Calculated properties

Within PBEsol, LaBaTlF6 (space group I4mm) is found to have a mass per unit volume of 5.81 g/cm³.
PaBC (space group Cmcm) was studied in r²SCAN, where its V/N equals 13 Å^3/atom.
Within r²SCAN, Cu5Li12Cl9 (space group Amm2) (wavelength: 729, thickness: 10) is found to have a polarization-dependent reflectance difference (729 nm) of 31 points.
Within PBE, BeLiB2N3 (space group Cm) is found to have a net magnetic moment μ of 0.0 Bohr magnetons per atom.
Within r²SCAN, hafnium monohydride (space group P4_2/mmc) is found to have a mass per unit volume of 12.05 g/cm³, a decomposition energy ΔEd (compound minus competing phases) of -13 meV atom⁻¹, a cohesion energy of 4.79 eV per atom and a density of states at the Fermi level of 0.36 per eV per atom.
Within r²SCAN, In6PbTe2 (space group I4mm) is found to have a formation energy from the elements of 0.0 eV per atom.
Within r²SCAN+rVV10, AlTlSe2 (space group I4/mcm) is found to have a conduction-band density of states effective mass of 0.31 m_e, a lightest principal electron mass of 0.18 m_e, an electron effective mass in the heaviest direction of 0.42 m_e, a CB to CB+1 separation ΔE at the CBM k-point of 3.08 eV, a hole density-of-states effective mass of 1.28 m_e and a smallest principal effective mass of holes of 0.40 m_e.
Within r²SCAN, NaGeAs (space group R3m) (temperature: 900, doping: 20) is found to have a two-signed thermoelectric power at T = 900 K of 277 uV/K.
In6Te2Se7 (space group P31m) was studied in PBE, where its net magnetic moment μ equals 0.0 Bohr magnetons per atom.
Mo2BC (space group Cmcm) was studied in PBE, where its mass per unit volume equals 8.56 g/cm³, its decomposition energy ΔEd (compound minus competing phases) equals 50 meV atom⁻¹, its cohesion energy equals 6.95 eV per atom and its density of states at the Fermi level equals 0.37 per eV per atom. When it is measured, the density is 8.74 g/cm³ (from unit cell).
Within r²SCAN, SnRhRuZr (space group F-43m) is found to have a highest magnetic moment on any atom of 0.56 Bohr magnetons, a saturation magnetic polarisation Js of 0.17 T, an absolute value of the spin polarization at EF of 96 % and an E(lowest non-FM order) − E(FM) of 14 meV per magnetic atom.
BeCH4Br2 (space group Ama2) was studied in r²SCAN+D3, where its formation energy from the elements equals -0.6 eV per atom.
RbNa2AuO2 (space group Pnnm) was studied in r²SCAN, where its net magnetic moment μ equals 0.0 Bohr magnetons per atom.
Li3KO2 (space group I4/mmm) was studied in PBE, where its net magnetic moment μ equals 0.0 Bohr magnetons per atom.
Within r²SCAN, scandium carbodiimide (space group R-3c) (remark: without LO-TO splitting) is found to have a highest optical phonon frequency at Γ of 2279 1/cm.
Within HSE06, BiTlO2 (space group P4mm) is found to have a calculated bandgap of 2.5 eV.